Formula	Space group	Case	Method	Remark	Result
α-Al2O3	R-3c	F on O's site next to N on O's site, in its lowest form at each charge	HSE06	the pair may not be bound; not checked against measurements	hydrostatic strain-induced shift in formation energy for charge state q = +2 at ΔV/V = -1.5%, with EF at the valence band maximum 149 meV; hydrostatic strain-induced shift in formation energy for charge state q = +2 at ΔV/V = +1.5%, with EF at the valence band maximum -151 meV; strain-induced shift in formation energy under -2% in-plane biaxial strain on (001), q = +2, EF = E_VBM 497 meV; strain-induced shift in formation energy under +2% in-plane biaxial strain on (001), q = +2, EF = E_VBM -100 meV; strain-induced shift in formation energy for the lowest-energy defect orientation, uniaxial stress along [100], -1% strain, q = +2, EF = E_VBM 73 meV; strain-induced shift in formation energy for the lowest-energy defect orientation, uniaxial stress along [100], +1% strain, q = +2, EF = E_VBM -24 meV
diamond-cubic Ge	-	substitutional zinc atom (Zn(Ge)), most stable geometry for each charge state	HSE06	-	hydrostatic strain-induced shift in formation energy for charge state q = -2 at ΔV/V = -1.5%, with EF at the valence band maximum 19 meV; hydrostatic strain-induced shift in formation energy for charge state q = -2 at ΔV/V = +1.5%, with EF at the valence band maximum -22 meV; strain-induced shift in formation energy under -2% in-plane biaxial strain on (001), q = -2, EF = E_VBM -178 meV; strain-induced shift in formation energy under +2% in-plane biaxial strain on (001), q = -2, EF = E_VBM -402 meV; strain-induced shift in formation energy for charge state q = -2 with EF at the valence band maximum, uniaxial stress along [110], ε = -1% -129 meV; strain-induced shift in formation energy for charge state q = -2 with EF at the valence band maximum, uniaxial stress along [110], ε = +1% -97 meV
A-La2O3	-	substitutional chromium impurity at the lanthanum site (Cr(La)), most stable geometry for each charge state	HSE06	the supercell may bias an open shell's anisotropy; not checked against measurements	hydrostatic strain-induced shift in formation energy for charge state q = +1 at ΔV/V = -1.5%, with EF at the valence band maximum -12 meV; hydrostatic strain-induced shift in formation energy for charge state q = +1 at ΔV/V = +1.5%, with EF at the valence band maximum -8 meV; strain-induced shift in formation energy under -2% in-plane biaxial strain on (001), q = +1, EF = E_VBM -393 meV; strain-induced shift in formation energy under +2% in-plane biaxial strain on (001), q = +1, EF = E_VBM 337 meV; strain-induced shift in formation energy for the lowest-energy defect orientation, uniaxial stress along [100], -1% strain, q = +1, EF = E_VBM -1 meV; strain-induced shift in formation energy for the lowest-energy defect orientation, uniaxial stress along [100], +1% strain, q = +1, EF = E_VBM 41 meV
zinc-blende Si0.5Ge0.5	-	substitutional carbon impurity at the silicon site (C(Si)), ordered alloy, ground-state structure in each charge state	HSE06	the same atoms are lower as another defect; not checked against measurements	ΔE^f (q = 0, hydrostatic, ΔV/V0 = -1.5%) -188 meV; ΔE^f (q = 0, hydrostatic, ΔV/V0 = +1.5%) 180 meV; ΔE_form (-2% biaxial strain, (001) plane, q = 0) -330 meV; ΔE_form (+2% biaxial strain, (001) plane, q = 0) 304 meV; ΔEf (q = 0) at -1% strain under uniaxial stress along [110] -77 meV; ΔEf (q = 0) at +1% strain under uniaxial stress along [110] 75 meV
wurtzite GaN	P63mc, hexagonal	gallium on the nitrogen site (Ga(N)), most stable geometry for each charge state	HSE06	not checked against measurements	ΔE^f (q = 0, hydrostatic, ΔV/V0 = -1.5%) 349 meV; ΔE^f (q = 0, hydrostatic, ΔV/V0 = +1.5%) -343 meV; ΔE_form (-2% biaxial strain, (001) plane, q = 0) 462 meV; ΔE_form (+2% biaxial strain, (001) plane, q = 0) -526 meV; E_form(ε = -1%) − E_form(ε = 0), uniaxial σ ∥ [100], q = 0, lowest-energy orientation 78 meV; E_form(ε = +1%) − E_form(ε = 0), uniaxial σ ∥ [100], q = 0, lowest-energy orientation -90 meV
diamond cubic Si	Fd-3m	interstitial N next to interstitial O, in its lowest form at each charge	HSE06	-	hydrostatic strain-induced shift in formation energy for charge state q = +1 at ΔV/V = -1.5%, with EF at the valence band maximum 125 meV; hydrostatic strain-induced shift in formation energy for charge state q = +1 at ΔV/V = +1.5%, with EF at the valence band maximum -119 meV; E_f(ε) − E_f(0) for charge state q = +1 with EF at the VBM, biaxial strain ε = -2% in the (001) plane, most favorable orientation -80 meV; E_f(ε) − E_f(0) for charge state q = +1 with EF at the VBM, biaxial strain ε = +2% in the (001) plane, most favorable orientation -221 meV; strain-induced shift in formation energy for the lowest-energy defect orientation, uniaxial stress along [110], -1% strain, q = +1, EF = E_VBM -17 meV; strain-induced shift in formation energy for the lowest-energy defect orientation, uniaxial stress along [110], +1% strain, q = +1, EF = E_VBM -104 meV
rutile SnO2	-	substitutional magnesium impurity at the tin site (Mg(Sn)), most stable geometry for each charge state	HSE06	the supercell may bias an open shell's anisotropy; not checked against measurements	hydrostatic strain-induced shift in formation energy for charge state q = -1 at ΔV/V = -1.5%, with EF at the valence band maximum 35 meV; hydrostatic strain-induced shift in formation energy for charge state q = -1 at ΔV/V = +1.5%, with EF at the valence band maximum -45 meV; strain-induced shift in formation energy under -2% in-plane biaxial strain on (001), q = -1, EF = E_VBM 100 meV; strain-induced shift in formation energy under +2% in-plane biaxial strain on (001), q = -1, EF = E_VBM -130 meV; strain-induced shift in formation energy for charge state q = -1 with EF at the valence band maximum, uniaxial stress along [100], ε = -1% 12 meV; strain-induced shift in formation energy for charge state q = -1 with EF at the valence band maximum, uniaxial stress along [100], ε = +1% -11 meV
monoclinic HfO2	P21/c	C on O's site next to interstitial Li, in its lowest form at each charge	HSE06	the supercell may bias an open shell's anisotropy; not checked against measurements	ΔE^f (q = 0, hydrostatic, ΔV/V0 = -1.5%) 141 meV; ΔE^f (q = 0, hydrostatic, ΔV/V0 = +1.5%) -139 meV; ΔE_form (-2% biaxial strain, (001) plane, q = 0) 222 meV; ΔE_form (+2% biaxial strain, (001) plane, q = 0) -299 meV; ΔEf (q = 0) at -1% strain under uniaxial stress along [100] 69 meV; ΔEf (q = 0) at +1% strain under uniaxial stress along [100] -71 meV
Si2N2O	Cmc21	Co on Si's site, in its lowest form at each charge	HSE06	the supercell may bias an open shell's anisotropy; not checked against measurements	hydrostatic strain-induced shift in formation energy for charge state q = -2 at ΔV/V = -1.5%, with EF at the valence band maximum 195 meV; hydrostatic strain-induced shift in formation energy for charge state q = -2 at ΔV/V = +1.5%, with EF at the valence band maximum -199 meV; strain-induced shift in formation energy under -2% in-plane biaxial strain on (001), q = -2, EF = E_VBM 459 meV; strain-induced shift in formation energy under +2% in-plane biaxial strain on (001), q = -2, EF = E_VBM -510 meV; strain-induced shift in formation energy for charge state q = -2 with EF at the valence band maximum, uniaxial stress along [100], ε = -1% 122 meV; strain-induced shift in formation energy for charge state q = -2 with EF at the valence band maximum, uniaxial stress along [100], ε = +1% -136 meV
monoclinic ZrO2	P21/c	Al on Zr's site next to F on O's site, in its lowest form at each charge	HSE06	not checked against measurements	ΔE^f (q = 0, hydrostatic, ΔV/V0 = -1.5%) -59 meV; ΔE^f (q = 0, hydrostatic, ΔV/V0 = +1.5%) 53 meV; ΔE_form (-2% biaxial strain, (001) plane, q = 0) -344 meV; ΔE_form (+2% biaxial strain, (001) plane, q = 0) 188 meV; ΔEf (q = 0) at -1% strain under uniaxial stress along [100] -18 meV; ΔEf (q = 0) at +1% strain under uniaxial stress along [100] 20 meV
wurtzite AlN	-	substitutional silicon impurity at the nitrogen site (Si(N)), most stable geometry for each charge state	HSE06	not checked against measurements	hydrostatic strain-induced shift in formation energy for charge state q = -1 at ΔV/V = -1.5%, with EF at the valence band maximum 392 meV; hydrostatic strain-induced shift in formation energy for charge state q = -1 at ΔV/V = +1.5%, with EF at the valence band maximum -387 meV; strain-induced shift in formation energy under -2% in-plane biaxial strain on (001), q = -1, EF = E_VBM 957 meV; strain-induced shift in formation energy under +2% in-plane biaxial strain on (001), q = -1, EF = E_VBM -990 meV; strain-induced shift in formation energy for the lowest-energy defect orientation, uniaxial stress along [100], -1% strain, q = -1, EF = E_VBM 173 meV; strain-induced shift in formation energy for the lowest-energy defect orientation, uniaxial stress along [100], +1% strain, q = -1, EF = E_VBM -181 meV
MnP-type NiSi	Pnma, orthorhombic	substitutional indium impurity at the nickel site (In(Ni))	PBEsol	not checked against measurements	formation energy change ΔE_form for a -1.5% hydrostatic change in cell volume 251 meV; formation energy change ΔE_form for a +1.5% hydrostatic change in cell volume -244 meV; strain-induced change in formation energy, (001) biaxial strain of -2% 444 meV; strain-induced change in formation energy, (001) biaxial strain of +2% -436 meV; ΔE^f (σ ∥ [100], ε = -1%) 45 meV; ΔE^f (σ ∥ [100], ε = +1%) -47 meV
4H-SiC	-	substitutional phosphorus impurity at the carbon site (P(C)), most stable geometry for each charge state	HSE06	not checked against measurements	hydrostatic strain-induced shift in formation energy for charge state q = +1 at ΔV/V = -1.5%, with EF at the valence band maximum 253 meV; hydrostatic strain-induced shift in formation energy for charge state q = +1 at ΔV/V = +1.5%, with EF at the valence band maximum -246 meV; strain-induced shift in formation energy under -2% in-plane biaxial strain on (001), q = +1, EF = E_VBM 703 meV; strain-induced shift in formation energy under +2% in-plane biaxial strain on (001), q = +1, EF = E_VBM -489 meV; strain-induced shift in formation energy for charge state q = +1 with EF at the valence band maximum, uniaxial stress along [100], ε = -1% 187 meV; strain-induced shift in formation energy for charge state q = +1 with EF at the valence band maximum, uniaxial stress along [100], ε = +1% -82 meV
diamond (C)	-	substitutional niobium atom (Nb(C)), most stable geometry for each charge state	HSE06	-	ΔE^f (q = 0, hydrostatic, ΔV/V0 = -1.5%) 670 meV; ΔE^f (q = 0, hydrostatic, ΔV/V0 = +1.5%) -655 meV; E_f(ε) − E_f(0) for charge state q = 0, biaxial strain ε = -2% in the (001) plane, most favorable orientation 1350 meV; E_f(ε) − E_f(0) for charge state q = 0, biaxial strain ε = +2% in the (001) plane, most favorable orientation -1660 meV; E_form(ε = -1%) − E_form(ε = 0), uniaxial σ ∥ [110], q = 0, lowest-energy orientation 299 meV; E_form(ε = +1%) − E_form(ε = 0), uniaxial σ ∥ [110], q = 0, lowest-energy orientation -413 meV
theta-CuAl2	I4/mcm, tetragonal	substitutional hafnium impurity at the copper site (Hf(Cu))	PBEsol	not checked against measurements	formation energy change ΔE_form for a -1.5% hydrostatic change in cell volume 200 meV; formation energy change ΔE_form for a +1.5% hydrostatic change in cell volume -193 meV; strain-induced change in formation energy, (001) biaxial strain of -2% 310 meV; strain-induced change in formation energy, (001) biaxial strain of +2% -261 meV; ΔE^f (σ ∥ [100], ε = -1%) 43 meV; ΔE^f (σ ∥ [100], ε = +1%) -46 meV
hcp Ru	-	substitutional indium atom (In(Ru))	PBEsol	this method missed its lab check	formation energy change ΔE_form for a -1.5% hydrostatic change in cell volume 181 meV; formation energy change ΔE_form for a +1.5% hydrostatic change in cell volume -180 meV; strain-induced change in formation energy, (001) biaxial strain of -2% 257 meV; strain-induced change in formation energy, (001) biaxial strain of +2% -259 meV; ΔE^f (σ ∥ [100], ε = -1%) 44 meV; ΔE^f (σ ∥ [100], ε = +1%) -49 meV